1. TaNb3Mo4 in Pmmm: WC (remark: doubtful: it includes the strain energy of another functional's geometry) formation energy -0.14 eV/atom
2. CaCd5As4 in P-3m1: hybrid DFT (HSE06) (remark: doubtful: it includes the strain energy of another functional's geometry) formation energy -0.41 eV/atom
3. Ba2GaSn in Amm2: DFT (r2SCAN) formation energy -0.66 eV/atom
4. NaNO2 in C2, #5: DFT (r2SCAN) (remark: doubtful: it relaxed to a cell whose proportions differ from the given one's by over 8%) formation energy -0.92 eV/atom [experiment: NaNO2 (Imm2): formation enthalpy = -358.7 kJ/mol (298 K)]
5. CdCN2 in R-3m, #166: r2SCAN+SOC formation energy 1.95 eV/atom
6. RbTlGeCl5Br in Imm2, #44: DFT (LDA) (remark: doubtful: it includes the strain energy of another functional's geometry) formation energy -1.29 eV/atom
7. B4N3P in Cm, #8: vdW-DF2 formation energy -0.54 eV/atom
8. HfZr2Se3Te3 in P31m, #157: vdW-DF3-opt1 formation energy -1.12 eV/atom
9. Ga4NAs2P in P3m1, #156: DFT-PBEsol formation energy -0.18 eV/atom
10. YAuAgMg in F-43m: DFT (r2SCAN) formation energy -0.57 eV/atom
11. SrNiAuZn2 intermetallic in Cmcm, #63: BLYP formation energy -0.47 eV/atom
12. sodium platinum sulfide (Na2PtS2) in Immm, #71: WC formation energy -0.91 eV/atom
13. La2TaNbO8 in Cm: DFT (r2SCAN) formation energy -3.45 eV/atom
14. Sn2Ge3SiN8 in R3m, #160: optB88-vdW (remark: doubtful: it includes the strain energy of another functional's geometry) formation energy -0.10 eV/atom
15. CdPb3SSeTe2 in Cm: DFT-PBEsol formation energy -0.41 eV/atom
16. Sc6SnSiO2 in Fm-3m, #225: DFT (LDA) formation energy -1.76 eV/atom